Compound, Symmetry, Functional, Remark, net magnetization [Bohr magnetons per atom]
ZnFeInO4, Imma, r²SCAN+U+rVV10, -, 0.00
ScTi3S6, R-3, r2SCAN meta-GGA, the magnetic order is undecided, 0.00
La4O5, P-3m1, r2SCAN meta-GGA, -, 0.00
RbK2Fe2S4, Cmcm, r2SCAN meta-GGA, -, 0.00
LiMnP, Imma, r²SCAN+rVV10, -, 0.00
LaCrSbO6, C2, r²SCAN+U, -, 0.00
NbMoN2, P63/mmc, DFT (PBE), -, 0.00
Mg4Ag3, P63/m, r2SCAN meta-GGA, -, 0.00
Sr3MnO5, P4/mmm, r²SCAN+U, -, 0.00
MgPb5, Cmcm, r2SCAN meta-GGA, -, 0.00
HfCrSi, Pnma, DFT (PBE), -, 0.00
RhZn, Pm-3m, DFT (PBE), -, 0.00
CrPO4 (chromium(III) phosphate), I41md, r²SCAN+U, -, 0.00
SnGeSeS, R3m, r²SCAN+rVV10, -, 0.00
Bi5Br9F6, P3, DFT (PBE), -, 0.00
KLuO2, R-3m, DFT (PBE), -, 0.00
Yb2FeP2, Cmc21, r2SCAN meta-GGA, -, 0.00
Fe3VO6, P1, r²SCAN+U, -, 0.00
LiHgMoO4, P-1, DFT (PBEsol), -, 0.00
BaCoO2, P3121, DFT (PBE), -, 0.00
LaCBr, C2/m, r²SCAN+rVV10, -, 0.00
B19 TiAu, Pmma, r2SCAN meta-GGA, -, 0.00
Pb3WO6, C2, r2SCAN meta-GGA, -, 0.00
K2As, R-3m, HSE06 hybrid DFT, -, 0.00
KLi3PbO4, P-1, DFT (PBE), -, 0.00
tetragonal dysprosium niobate, -, r2SCAN meta-GGA, 4f moments left out, 0.00
B2 ZrPt, -, DFT (PBE), -, 0.00
YNi2B2C (yttrium nickel borocarbide), I4/mmm, DFT (PBE), -, 0.00
NHCl, P2, r²SCAN+rVV10, -, 0.00
ordered Sr0.5Ca0.5Sb2, Pm, r2SCAN meta-GGA, -, 0.00
CoVO4, I-4, r²SCAN+U, -, 0.00
SrSiOS2, P21/c, r2SCAN meta-GGA, -, 0.00